First-principles data

Formula	Space group	Case	Method	Remark	Result	observed
CsCl-type YPd	-	-	GGA-PBE	-	atomic volume 22 Å^3/atom	-
Pd3Au/Pt/Au(111) heterostructure subjected to −2% strain at T = 250 °C	-	-	VASP (RPBE)	-	lowest energy of exchange with the subsurface layer 0.02 eV; E_ads(CO) -1.73 eV; metal–adsorbate stretching frequency of CO adsorbed atop 453 cm⁻¹; atop CO C-O stretch 2064 cm⁻¹	-
AlGaSb2 strained by −1.8% and capped with In2PAs, anion layer first	-	-	GGA-PBEsol	-	magnitude of the barrier strain 0.703 %	-
H dissolved in Pd with a vacancy fraction of 8 ppm at T = 125 °C	-	-	PBE with harmonic solubility and trapping	-	log10 of the apparent Sieverts' law constant in mol/(m³ Pa^0.5) 2.05	-
CaHf3Pd2 intermetallic	P4/mmm	no spin	r²SCAN	-	atomic volume 21 Å^3/atom	-
lithium thorium nitride (Li2ThN2)	P-3m1	(10-11)-oriented surface	r2SCAN+rVV10	-	surface formation energy 1.0 J m⁻²	-
Rb2ZnO2	Ibam	-	HSE	-	theoretical bandgap 3.6 eV	-
NbN-gated AlN/GaN (strain −1%, 6 ML barrier, In in atomic layer 4 of the channel)	-	-	our DFT code (PBE)	planes in order from the GaN	minimum rumpling of a nitride plane 0.59 Å	-
rhombohedral BiAlO3	R3c	-	r2SCAN+rVV10, averaged at 300 K	-	direction-averaged hole mass 2.32 m₀	-
lithium tin telluride (Li2SnTe3)	C2/m	-	HSE	-	theoretical bandgap 0.1 eV	-
NaLiZnS2	P3m1	-	r²SCAN	-	density 2.91 g/cm³; formation energy with respect to competing phases -14 meV per atom; cohesive energy 3.26 eV/atom	NaLiZnS2 (P-3m1): density = 2.885 g/cm³ (calculated from X-ray cell)
RbLaPt4 intermetallic	F-43m	-	r2SCAN+rVV10	-	magnetization M 0.0 μ_B/atom	-